Compound	Space group	Case	Functional	Electron effective mass [m0]
AlInPBr	No. 6	superlattice period 2 + 2	revTPSS	0.34